Calculated properties

Within r2SCAN on HSE06 geometries, the Zn_Sn–Ga_Sn center in tetragonal rutile SnO2 (charge -2, spin 1/2, about Cs symmetry, nucleus: Sn with 6 O at 1.99 to 2.11 Å, 3.71 Å from the atom with the most spin) (remark: the isotropic part lacks core polarization) is found to have a ¹¹⁹Sn isotropic hyperfine parameter of 14.9 MHz and a ¹¹⁹Sn dipolar hyperfine coupling T (A∥ = a_iso + 2T) of -0.43 MHz.